Simulation summary

Compound  System  Functional  Remark  Result
amorphous InGaZnO4 of low density (5.53 g/cm³)  O atom (bonded to 1 In and 2 Ga; 2.11 Å from the defect) at interstitial H (charge +1; as a hydroxyl; nearest metals In at 2.6 Å, In at 2.6 Å, Zn at 2.8 Å, Ga at 3.0 Å and Ga at 3.0 Å)  r2SCAN meta-GGA  such values missed their lab check; a learned potential made the glass  quadrupole coupling C_Q of ¹⁷O 4.37 MHz; field-gradient asymmetry η 0.09
amorphous oxide with a metal composition of In:Ga:Zn = 1:1:2  O atom (bonded to 2 In, 1 Ga and 1 Zn; 2.32 Å from the defect) at interstitial H (charge -1; as a hydroxyl; nearest metals Ga at 2.3 Å, Zn at 2.4 Å, Zn at 2.5 Å, Zn at 2.5 Å and In at 3.1 Å)  r2SCAN meta-GGA  such values missed their lab check; a learned potential made the glass; it may ionize in a larger cell; metals trap two of the electrons, and in HSE06 such forms are almost never as stable as charge +1  quadrupole coupling C_Q of ¹⁷O -3.57 MHz; field-gradient asymmetry η 0.36
amorphous oxide with a metal composition of In:Ga:Zn = 2:1:1  O atom (bonded to 1 Ga and 2 Zn; 3.65 Å from the defect) at interstitial H (charge -1; as H on metal; nearest metals Zn at 1.6 Å, Zn at 1.7 Å, In at 2.6 Å, Ga at 2.9 Å and Zn at 3.2 Å)  LAK on r²SCAN geometries  such values missed their lab check; a learned potential made the glass; usually not the lowest form at this charge; includes a lasting rearrangement of the glass  quadrupole coupling C_Q of ¹⁷O 4.32 MHz
amorphous In-Ga-Zn oxide (In:Ga:Zn = 3:1:2)  O atom (bonded to 2 In and 2 Zn; to 3 In and 1 Zn without the defect; 2.02 Å from the defect) at an O vacancy (charge +2; the missing O was bonded to 2 In and 2 Zn; nearest metals Zn at 2.1 Å, In at 2.4 Å, In at 2.5 Å, Zn at 2.5 Å and In at 3.2 Å)  r2SCAN meta-GGA  such values missed their lab check; a learned potential made the glass  quadrupole coupling C_Q of ¹⁷O 2.09 MHz; field-gradient asymmetry η 0.82
gallium zinc oxide (amorphous, 1 Ga per 2 Zn)  O atom (bonded to 2 Ga and 1 Zn at 1.81 to 1.98 Å), quenched, defect-free, sample ID 2  r2SCAN meta-GGA  such values missed their lab check; a learned potential made the glass  quadrupole coupling C_Q of ¹⁷O 5.39 MHz; field-gradient asymmetry η 0.49